With DFT (r2SCAN), we obtain for LiNbO3 in R3c (structure type LiNbO3, tensile axis ∥ [10-1-1], other σij = 0) a transverse strain perpendicular to the loading direction and to [-12-10] at 11.2% tensile strain of -2.1 % and a transverse strain perpendicular to the loading direction and to [-12-10] at 12.5% tensile strain of -2.2 %.